Calculated properties

formula  method  remark  log10 of the HPL rate constant k∞ in s⁻¹ at 200 °C  log10 of the HPL rate constant k∞ in s⁻¹ at 300 °C  log10 of the HPL rate constant k∞ in s⁻¹ at 400 °C
gas-phase reaction SiCl3(NiPr2) → SiCl3(NHiPr) + propene  transition-state theory on ωB97M-V//PBE0-D3(BJ)  not checked against measurements  -17.8  -12.3  -8.4
the gas-phase reaction AlEt3 → AlHEt2 + C2H4  transition-state theory on r²SCAN-D4//PBE0-D3(BJ)  not checked against measurements; the saddle lies below the separated products  0.5  2.6  4.2
gas-phase reaction BiH2Et → BiH + C2H6  transition-state theory on ωB97M-V//PBE0-D3(BJ)  not checked against measurements; a structure keeps a stray imaginary mode; the products need a change of spin  -3.0  -0.1  1.9
the gas-phase reaction GeH3Br → GeH2 + HBr  transition-state theory on PBE0-D3(BJ)//ωB97M-V  not checked against measurements; the saddle lies below the separated products  -8.5  -4.5  -1.7
gas-phase reaction P(NEt2)3 → P(NHEt)(NEt2)2 + C2H4  transition-state theory on CCSD(T)//PBE0-D3(BJ)  not checked against measurements  -18.4  -12.8  -8.9
gas-phase reaction SnEt4 → SnHEt3 + C2H4  transition-state theory on ωB97M(2)//PBE0-D3(BJ)  not checked against measurements  -22.2  -15.9  -11.4
the gas-phase reaction Te(NEtMe)2 → TeH(NEtMe) + MeN=CHMe  transition-state theory on CCSD(T)//PBE0-D3(BJ)  not checked against measurements  -7.1  -3.4  -0.8
gas-phase reaction SiH2(NHtBu)2 → SiH(NHtBu) + tBuNH2  transition-state theory on CCSD(T)//PBE0-D3(BJ)  not checked against measurements  -19.1  -13.4  -9.4
gas-phase reaction ZrCl3(NEt2) → ZrHCl3 + EtN=CHMe  transition-state theory on r²SCAN-D4//PBE0-D3(BJ)  not checked against measurements; the saddle lies below the separated products  -5.3  -2.0  0.3
gas-phase reaction Cu(OiPr) → CuH + Me2CO  transition-state theory on ωB97M-V//PBE0-D3(BJ)  not checked against measurements  2.2  4.2  5.6
gas-phase reaction AlH2(SiMe3) → AlH + SiHMe3  transition-state theory on CCSD(T)//PBE0-D3(BJ)  not checked against measurements  -5.5  -2.4  -0.2
the gas-phase reaction AlMe2(NEtMe) → AlHMe2 + MeN=CHMe  transition-state theory on r²SCAN-D4//PBE0-D3(BJ)  not checked against measurements; the saddle lies below the separated products  -1.5  1.1  2.9
gas-phase reaction SnCl3(NEtMe) → SnCl3(NHMe) + C2H4  transition-state theory on ωB97M-V//PBE0-D3(BJ)  not checked against measurements  -19.0  -13.3  -9.3
gas-phase reaction TaCl4(NHiPr) → TaHCl4 + HN=CMe2  transition-state theory on PBE0-D3(BJ)  not checked against measurements; the saddle lies below the separated products  -4.5  -1.4  0.8
gas-phase reaction As(NHtBu)3 → As(NH2)(NHtBu)2 + Me2C=CH2  transition-state theory on ωB97M-V//PBE0-D3(BJ)  not checked against measurements  -17.5  -12.1  -8.2
gas-phase reaction SiH3F → SiH2 + HF  transition-state theory on PBE0-D3(BJ)  not checked against measurements; the saddle lies below the separated products  -24.9  -18.0  -13.2